Formula  Space group  System  Theory  Remark  Electron affinity (EA) [eV]  expt.
ordered Mg₀.₄Zn₀.₆S₀.₂Se₀.₈ (010)  #44  8.1 Å film  r²SCAN  -  3.47  -
TiZr₂S₆  -  2D sheet  HISS  -  5.25  -
ordered AlP₀.₆As₀.₂Sb₀.₂ (112̄0)  #160  6.0 Å film  mTASK  -  4.57  -
Pb₄MgS₂Se₃ (112̄0)  #160  6.2 Å film  HSE  doubtful: the cells may differ in a second way, such as a distortion that only some of them made, so their differences needn't come from the stated change  3.84  -
Al₂Mg₂Se₃Te₂  #164  2D sheet, 1 layer  GAM  -  2.86  -
Al₄InN₂P₃ (112̄0)  #160  3.6 Å film  GGA-PBEsol  -  3.72  -
ordered HfS₀.₅Se₁.₅  #10  2D sheet, 2 layers  HISS+SOC  -  4.94  -
Li3LaAs2  -  (10-10) film, about 11 Å thick, with Ag for the outermost Li  GGA-PBEsol  -  4.63  -
In2TeSe  Cm  sheet, 2 layers  r2SCAN+D4  doubtful  4.04  -
RbGeF2Cl  P21/m  (010) surface, 18.0 Å film  optB88-vdW  -  2.39  -
ordered In₀.₂Al₀.₈N (100)  #82  3.5 Å film  r²SCAN  -  5.16  -
Ra2TeF2  I4/mmm  (100) surface, 8.9 Å film  HLE16  -  1.88  -
Zn₂CdSe₃ (112̄0)  #156  8.2 Å film  LDA  -  4.40  -
BaCaAsF  -  (101) film, about 8 Å thick (on the ordered crystal's own axes), with Pb for the outermost Ca  EV93  -  2.33  -
AlGa₃BAs₅ (010)  #8  7.7 Å film  GGA-PBEsol  -  4.29  -
1T-SnS₂  -  2D sheet, 3 layers  PBEsol+D3(BJ)  -  5.24  SnS2 (P-3m1): electron affinity = 4.24 eV
VTeI  P21/m  sheet, 2 layers  r2SCAN+D3(BJ)  -  4.56  -
SnTe2  P-3m1  (0001) surface, 5.7 Å film  GGA-PBEsol  -  5.33  -
PdN₂O₆  -  neutral vacancy on the O sublattice (site 1 of 3) in a sheet, 36-atom cell  HSE  doubtful  4.73  -
Cs₂GeCl₅Br (100)  #107  14.7 Å film  LDA  -  4.99  -
Rb₂TeBr₆ (101)  #87  6.2 Å film  r²SCAN  -  3.80  -
C₃NH₅Br  -  I incorporated on the Br sublattice in a sheet, 1 in 4  GAM  doubtful  3.10  -
CsAgS3  C2/c  (110) surface, 10.3 Å film  r²SCAN  doubtful: a label or description may not fit the structure that was computed  3.07  -
ordered In₀.₅Ga₀.₅As₀.₂₅Sb₀.₇₅ (112̄0)  #156  11.0 Å film  r2SCAN+D3(BJ)  -  3.95  -